Calculated properties

With PBEsol, we obtain for Ge (germanium) (Fd-3m) (in shear on (111) along [-1-12], other stresses relaxed) (remark: the same calculation in r2SCAN missed its lab check; in r2SCAN an instability sets in before the peak) an ideal shear strength (ISS) taken as the first peak in true stress of 7.72 GPa.

Calculations on InP (indium(III) phosphide) (F-43m) (under a constant hydrostatic tension of 2 GPa, in shear on (111) along [11-2], other stresses relaxed, stress and strain counted from the hydrostatic state) with r2SCAN (remark: not checked against measurements; another distortion may set in much earlier) yield an ideal shear strength (ISS) taken as the first peak in true stress of 5.17 GPa and a critical engineering shear strain at the stress peak of 42 %.